Simulation summary

- the reaction NH2* + O* → NH* + OH* on Si-terminated Mo5Si3(110): RPBE//rev-vdW-DF2 (remark: not checked against measurements) reaction energy at infinite separation of the adsorbed species 0.52 eV
- OH-terminated α-Al$_2$O$_3$(0001) with a bridging-OH coverage of 15.3 per nm², reaction O-H* + O-AlMe2* → (O)2AlMe* + CH4 (later ligand exchange; following O-H* + AlMe3 → O-AlMe2* + CH4; the grafted Al is bonded to one O and one OH of the surface), 1.37 nm² surface cell: r2SCAN+rVV10 (remark: not checked against measurements) ΔE$_{rxn}$ (separated products, best site found) -1.61 eV
- surface reaction SiH$_3$SiH$_2$SiH$_2$* → SiH$_3$SiH$_2$* + SiH$_2$* on tetragonal MoSi$_2$(110) (Mo/Si termination): RPBE//rev-vdW-DF2 (remark: not checked against measurements; a bond is so stretched that an adsorbate may be little more than its pieces; an adsorbate has partly split) reaction energy at infinite separation of the adsorbed species -0.16 eV
- CH$_2$C(CH)CH$_2$(ads) → CH$_2$CCH(ads) + CH$_2$(ads) on Ni$_2$Al$_3$(10$\bar{1}$1) with Al termination: optB88-vdW//rev-vdW-DF2 (remark: not checked against measurements) reaction energy at infinite separation of the adsorbed species -0.10 eV
- clean α-quartz SiO$_2$(0001) with its dangling bonds closed by Si-O-Si linkages, reaction H2 → H* + H* (dissociative adsorption), 1.44 nm² supercell: RPBE//r2SCAN+rVV10 (remark: not checked against measurements; another bond may react more easily; may be largely strain) reaction energy ΔE (separated reactants → product) 2.61 eV
- adsorbed AlH(CH$_3$)I splitting into adsorbed AlHI and CH$_3$ on the η2-CuAl(001) slab (Al/Cu-terminated, axes b < c < a): rev-vdW-DF2 (remark: this method puts whole depositions too far uphill) reaction energy at infinite separation of the adsorbed species 0.12 eV
- the reaction Ru(PhEt)(chd)* + O* → Ru(chd)* + cyclo[C(CH2CH3)CH(O)CHCHCHCH]* on Ru(10-11), PhEt: ethylbenzene, chd: 1,3-cyclohexadiene: RPBE//rev-vdW-DF2 (remark: this method puts whole depositions too far uphill; an adsorbed state has a lower form, perhaps behind a barrier; an adsorbate's ring lies on the surface, and has nearly left its metal) reaction energy at infinite separation of the adsorbed species -0.81 eV
- the reaction Al(CH3)* + H* → Al* + CH4* on Al-terminated D023-ZrAl3(110): rev-vdW-DF2 (remark: this method puts whole depositions too far uphill) reaction energy at infinite separation of the adsorbed species 0.01 eV
- CH$_2$CCHC* dissociation into CH$_2$C* and CHC* on O-precovered Ir(111) (3.9 O/nm²), surface cell area 1.03 nm²: r2SCAN+rVV10//rev-vdW-DF2 (remark: not checked against measurements) reaction energy at infinite separation of the adsorbed species 0.45 eV
- Ge(001) 2×1 surface without co-adsorbates, reaction SiH2Cl* → SiHCl* + H* (decomposition of an adsorbed fragment; the group's H moves to a surface Ge atom that is two bonds from its site, and its Si atom bonds to a surface Ge atom that is two bonds from its site) at the two atoms of one dimer (Ge-SiH2Cl and Sn-Cl), 2.56 nm² surface cell: HSE06-D3(BJ)//r2SCAN+rVV10 (remark: not checked against measurements; a state with two lone dangling bonds may have a lower, spin-polarized form; the reference surface relaxed to a lower form) reaction energy, E(products) − E(reactants) 0.38 eV
- the reaction SiFI* → SiI* + F* on Si/Ti-terminated Ti5Si3(0001): optB88-vdW//rev-vdW-DF2 (remark: not checked against measurements; the program warned about an electronic state) reaction energy at infinite separation of the adsorbed species -0.73 eV
- amorphous SiOCN containing 11 atomic percent hydrogen (modeled as Si$_{40}$O$_{40}$N$_{18}$C$_{10}$H$_{14}$), reaction Si-C + H2S → Si-SH + H-C of one molecule with one Si-C bond, at a single typical bond 1.86 Å long, where the attacked Si has 2 Si–O, 1 Si–N and 1 Si–C bonds and the leaving C has 2 C–H and 2 C–Si bonds, the reacting one at 109°, 110° and 112° to the others: PBE0-D3(BJ) on r2SCAN+rVV10 geometries (remark: the same calculation in r2SCAN+rVV10 missed its lab check on reaction energies; the glass is a bond-switching model) net reaction energy E$_{rxn}$ (reference: molecule in vacuum and empty glass matrix, negative values favorable) -0.04 eV